{"compound": "C3H5AuFN", "space_group": "P21/m", "method": "SevenNet-l3i5+D3(BJ) (machine-learned potential)", "lowest ω_opt(Γ) (< 0 if imaginary) [1/cm]": 37.75}
{"compound": "MnCo4Pt", "space_group": "P2/m", "method": "SevenNet-0 (machine-learned potential)", "lowest ω_opt(Γ) (< 0 if imaginary) [1/cm]": 60.66}
{"compound": "Ta4MoIr3", "space_group": "I4/mmm", "method": "GGA-PBEsol", "lowest ω_opt(Γ) (< 0 if imaginary) [1/cm]": -95.42}
{"compound": "Cu2GaScO4", "space_group": "P-3m1", "method": "GGA-PBEsol", "lowest ω_opt(Γ) (< 0 if imaginary) [1/cm]": 42.97, "average high-frequency dielectric constant": 6.064, "long-wavelength index of refraction (isotropic average)": 2.462}
{"compound": "Ag2SiTe3", "space_group": "Imm2", "method": "PET-MAD-S 1.6 (machine-learned potential)", "lowest ω_opt(Γ) (< 0 if imaginary) [1/cm]": 30.86}
{"compound": "B5AlSb3As3", "space_group": "P3m1", "method": "MACE-MPA-0 (machine-learned potential)", "lowest ω_opt(Γ) (< 0 if imaginary) [1/cm]": 36.06}
{"compound": "Nb4Cu3", "space_group": "P6/mmm", "method": "PET-MAD-S 1.6 (machine-learned potential)", "lowest ω_opt(Γ) (< 0 if imaginary) [1/cm]": 108.7}
{"compound": "Zr2Ni2Cu", "space_group": "C2/c", "method": "EAM (force field)", "lowest ω_opt(Γ) (< 0 if imaginary) [1/cm]": 66.15}
{"compound": "Mn5Pd", "space_group": "P-3m1", "method": "GGA-PBEsol", "remark": "doubtful", "lowest ω_opt(Γ) (< 0 if imaginary) [1/cm]": 74.34}
{"compound": "Ta2Ni2Au", "space_group": "P4/mbm", "method": "SevenNet-l3i5 (machine-learned potential)", "lowest ω_opt(Γ) (< 0 if imaginary) [1/cm]": 48.92}
{"compound": "YGa3", "space_group": "Pm-3m", "system": "-3% biaxial strain in the (001) plane", "method": "GGA-PBEsol", "lowest ω_opt(Γ) (< 0 if imaginary) [1/cm]": 83.31}
{"compound": "CoNi5Si6", "space_group": "Pmm2", "method": "GGA-PBEsol", "lowest ω_opt(Γ) (< 0 if imaginary) [1/cm]": 97.08}